Calculated properties

HSE06 ΔSCF on r²SCAN+rVV10 geometries run on hydroxylated monoclinic HfO2(-111), with 2.3 terminal OH and 2.3 bridging OH per nm², surface Hf atom (bonded to 6 O, and to Ru of the adsorbate; 1.9 Å below the adsorbate-free surface's top heavy atom) beside the adsorbed product of the step O-H* + RuCp2 → O-Ru(C5H5)* + CpH, coverage 0.76 per nm² (remark: its lab check passed, but had no case like this; its calibration, in a metal, may not carry over; the product may have lower forms; less sure for a transition metal in a compound) finished: Hf 4f7/2 XPS binding energy referred to the vacuum level of the surface before adsorption and calibrated to a single measured peak = 21.02 eV